Calculated properties

Al4P3As in R3m, (11-20) surface, 3.9 Å film; PBE; theoretical Eg 2.19 eV